Simulation summary

With r²SCAN, we obtain for IrPdSr (Imma) (fixed SrIrNi cell) an average nearest-neighbour interatomic distance of 2.795 Å and an average Pd-site bond length (6 nearest neighbors) of 2.674 Å.
With TASK, we obtain for C14H18Ag2Cl4N2 (C2/m) a theoretical energy gap of 0.94 eV.
Calculations on IrRe₃ (Pm3̄m) (biaxially strained by +2% in the (001) plane) with HSE yield a density of electronic states g(E) within roughly 0.2 eV on either side of the Fermi level of 0.506 states/eV per atom, a mean Fermi speed of 7.710 10⁵ m/s and a mean biaxial stress (tension positive) of 10.90 GPa.
With GGA-PBEsol, we obtain for GaAlP2 (P3m1) (+1% biaxial strain in the (0001) plane) a static ε_r of 11.7.
Calculations on Sn₃O₄ (tritin tetroxide) (P2₁/c) (+1.5% uniaxial deformation along [001]) with DFT-LDA yield a theoretical E_g^dir of 2.154 eV.
With vdW-DF-cx, we obtain for Sr₂NF (strontium nitride fluoride) (Fd3̄m) (remark: doubtful: it includes the strain energy of another functional's geometry) a heat of formation of -2.27 eV atom⁻¹.
With rSCAN, we obtain for CFN (Imm2) an electron band mass of 0.76 m_e.
Calculations on CdCu₄Ge₂S₂Se₆Zn (Cm) (under an applied pressure of 3 GPa) with HSE yield a theoretical energy gap of 1.21 eV.